Simulation summary

Sc3RhZn2 intermetallic (P4/mmm, No. 123), on the lattice of Y3RhZn2 | r²SCAN | density of states within about 0.2 eV of the Fermi level: 0.749 states/eV per atom
CaScTeSe (R3m, No. 160), on the lattice of CaYTeSe | HSE03 | density of states within about 0.2 eV of the Fermi level: 0.522 states/eV per atom | mean Fermi velocity: 4.261 10⁵ m/s
RhPtAl2 (I4/mmm) | mBEEF | density of states within about 0.2 eV of the Fermi level: 0.233 states/eV per atom | mean Fermi velocity: 9.429 10⁵ m/s
silver indium sulfide (AgInS2) (R-3m, No. 166) | WC | density of states within about 0.2 eV of the Fermi level: 0.200 states/eV per atom | mean Fermi velocity: 3.469 10⁵ m/s
BaLa3Zn2 intermetallic (P4mm, No. 99) | PBEsol+SOC (remark: doubtful) | density of states within about 0.2 eV of the Fermi level: 0.987 states/eV per atom
FeCuB2 (Imm2) | LDA | density of states within about 0.2 eV of the Fermi level: 0.454 states/eV per atom | mean Fermi velocity: 3.741 10⁵ m/s
VRh intermetallic (P2/m, No. 10), +2% biaxial strain in the (001) plane, other dimensions held | HSE06 | density of states within about 0.2 eV of the Fermi level: 0.443 states/eV per atom | energy relative to the unstrained cell: 18.18 meV/atom | mean in-plane stress, positive in tension: 10.45 GPa
MgRhCuIn (Pmmm) | HSE06 | density of states within about 0.2 eV of the Fermi level: 0.341 states/eV per atom | mean Fermi velocity: 8.258 10⁵ m/s
Zr2SbS (R3m, No. 160) | r²SCAN | density of states within about 0.2 eV of the Fermi level: 0.566 states/eV per atom | mean Fermi velocity: 5.043 10⁵ m/s | Drude plasma energy (mean over directions): 4.566 eV | Drude plasma energy (in the basal plane): 4.548 eV | Drude plasma energy (along c): 4.601 eV | resistivity times mean free path, ρλ (mean over directions): 13.25 10⁻¹⁶ Ω m²
LuCoPO (P4/nmm, No. 129), +1.5% biaxial strain in the (001) plane | HSE06 | density of states within about 0.2 eV of the Fermi level: 0.137 states/eV per atom | spin polarisation near the Fermi level: 32.11 % | largest spin moment on one atom: 0.764 μB | energy relative to the unstrained cell: 5.029 meV/atom | mean in-plane stress, positive in tension: 3.844 GPa
Mo3Sn intermetallic (Pm-3n, No. 223), on the lattice of Mo3Al | TM | density of states within about 0.2 eV of the Fermi level: 0.545 states/eV per atom
Ag2CuIn intermetallic (I4/mmm, No. 139) | r²SCAN+rVV10 | density of states within about 0.2 eV of the Fermi level: 0.287 states/eV per atom